α-cristobalite SiO2(101) with 4.9 single silanols per nm², band of the O-H stretch of hydrogen-bonded OH bonded to Si (the lower in wavenumber of 2 such; one mode per cell) at the reacting site after the step O-H* + SiMe2(NMe2)2 → O-SiMe2(NMe2)* + HNMe2, 1.6 nm² cell by DFT-PBEsol (remark: such values missed their lab check in r2SCAN+rVV10; the product may have lower forms) → harmonic wavenumber 1928 cm-1
otherwise clean Si(001)-2×1, gain peak (mostly the Si-H stretch of SiH bonded to Ge and two Si) in the infrared difference spectrum (after less before, reacting groups only, field normal to the surface, 20 cm-1 line width) of the step SiH2* → SiH* + H* (bridging neighbouring atoms of two dimers in one row (Si and Ge)), 2.4 nm² cell by r2SCAN+rVV10 (remark: the product may have lower forms) → harmonic wavenumber 2086 cm-1